Computed values

Q: What does r2SCAN+rVV10 with HSE06 band edges give for cubic CdS(110) contacted by Co2B(101) (remark: this method failed a lab check: a barrier's change between two metals on one substrate)?
A: The n-type Schottky barrier is 0.189 eV and the p-type Schottky barrier is 1.92 eV.

Q: What does r2SCAN+rVV10 give for Ir(001) on Al2O3(11−20) (corundum structure) (remark: this method failed a lab check: a work of adhesion's change between two substrates)?
A: The work of separation W_sep is 1.96 J/m^2, the work of adhesion (capped at twice the metal surface energy) is 1.96 J/m^2 and the contact angle θ is 117 deg.

Task: estimate the DFT-r2SCAN result for Sc5MoN6 (space group C2/m, monoclinic).
Answer: volume per atom 11.1 Å^3/atom

Q: What does r2SCAN+rVV10 with HSE06 band edges give for the LaOBr(001)/SnO2(110) interface?
A: The ΔEv (LaOBr relative to SnO2) is 0.645 eV and the ΔEc (LaOBr relative to SnO2) is 2.82 eV.

Task: estimate the r2SCAN+rVV10 with HSE06 band edges result for Nd2O2S(0001) contacted by Ti(0001) (remark: this method failed a lab check: a barrier's change between two metals on one substrate; 4f levels left out).
Answer: n-type Schottky barrier 0.666 eV and p-type Schottky barrier 3.23 eV

Task: estimate the r2SCAN+rVV10 result for the CuZn(110)/Y2SiO5(−111) (X2 oxyorthosilicate type) interface (remark: this method failed a lab check: a work of adhesion's change between two substrates).
Answer: work of separation W_sep 1.00 J/m^2, work of adhesion (capped at twice the metal surface energy) 0.999 J/m^2 and contact angle θ 112 deg

Q: What does r2SCAN+rVV10 with HSE06 band edges give for P63/mmc Hf(0001) on P4/nmm BaHfN2(001) (remark: this method failed a lab check: a barrier's change between two metals on one substrate)?
A: The n-type Schottky barrier is 0.207 eV and the p-type Schottky barrier is 1.93 eV.

Task: estimate the r2SCAN+rVV10 result for PrMg(100) on top of TiSi(110).
Answer: work of separation W_sep 2.53 J/m^2, d_min (film–substrate) 2.80 angstrom and junction contact potential -1.37 eV

Q: What does r2SCAN+rVV10 with HSE06 band edges give for the InAs(110)/Sr3BiN(110) interface?
A: The ΔEv (InAs relative to Sr3BiN) is -1.06 eV and the ΔEc (InAs relative to Sr3BiN) is -1.50 eV.

Q: What does r2SCAN+rVV10 give for bcc W(110) on top of Ni3Ge(110), fit 2?
A: The work of separation W_sep is 5.64 J/m^2, the d_min (film–substrate) is 2.45 angstrom and the junction contact potential is 0.768 eV.

Task: estimate the r2SCAN+rVV10 with HSE06 band edges result for the CaHBr(001)/cubic HfO2(110) interface.
Answer: ΔEv (CaHBr relative to HfO2) -1.13 eV and ΔEc (CaHBr relative to HfO2) -1.41 eV

Q: What does r2SCAN+rVV10 with HSE06 band edges give for F-43m ZnSe(110) on Pca21 HfO2(110)?
A: The ΔEv (ZnSe relative to HfO2) is 2.27 eV and the ΔEc (ZnSe relative to HfO2) is -1.43 eV.

Task: estimate the r2SCAN+rVV10 with HSE06 band edges result for CaCl2(010) contacted by Pb(110) (remark: this method failed a lab check: a barrier's change between two metals on one substrate).
Answer: n-type Schottky barrier 2.42 eV and p-type Schottky barrier 4.63 eV

Q: What does DFT-r2SCAN give for Rh2Si (space group Pnma, orthorhombic)?
A: The work of adhesion to MgO(001) (r2SCAN) is 0.59 J/m^2, the γ_int with MgO(001) (r²SCAN) is 2.70 J/m^2 and the wetting ratio on MgO(001) (r2SCAN) is 0.13.

Task: estimate the r2SCAN+rVV10 result for Sc2S3(001) on top of Si(110), fit 4.
Answer: work of separation W_sep 1.14 J/m^2, d_min (film–substrate) 2.24 angstrom and interfacial dipole shift -1.03 eV

Task: estimate the DFT-r2SCAN result for the (100) facet of MnNi2 (space group I41/amd, tetragonal).
Answer: surface energy per unit area 2.28 J/m^2

Task: estimate the r2SCAN+rVV10 result for Pm-3m AuZn(100) on Aea2 Si2CN4(100) (remark: this method failed a lab check: work of separation).
Answer: work of separation W_sep 1.39 J/m^2

Q: What does r2SCAN+rVV10 give for Pb(100) on top of ZnF2(100)?
A: The d_min (film–substrate) is 2.79 angstrom and the interfacial dipole shift is -0.909 eV.

Task: estimate the DFT-r2SCAN result for aluminum containing dissolved manganese at 700 kelvin.
Answer: free energy of solute segregation to grain boundaries -0.090 eV, E_seg,min -0.162 eV and ΔV per solute atom -4.15 Å^3

Q: What does r2SCAN+rVV10 give for SnS(100) on top of GeSe(100)?
A: The work of separation W_sep is 0.528 J/m^2, the d_min (film–substrate) is 3.47 angstrom and the interfacial dipole shift is -0.0435 eV.

Task: estimate the DFT-r2SCAN result for In on AlP(001).
Answer: interface energy per unit area 0.448 J/m^2

Q: What does r2SCAN+rVV10 with HSE06 band edges give for the GaP(100)/Bi2OS2(001) interface?
A: The ΔEv (GaP relative to Bi2OS2) is 0.213 eV and the ΔEc (GaP relative to Bi2OS2) is 1.49 eV.

Task: estimate the r2SCAN+rVV10 result for cubic ZrO2(111) on top of TiO2(100) [P42/mnm].
Answer: work of separation W_sep 1.50 J/m^2, d_min (film–substrate) 1.80 angstrom and interfacial dipole shift -0.720 eV

Task: estimate the r2SCAN+rVV10 with HSE06 band edges result for Pnma GeS(100) on P42/mnm SnO2(101), fit 2.
Answer: ΔEv (GeS relative to SnO2) 2.54 eV and ΔEc (GeS relative to SnO2) 1.37 eV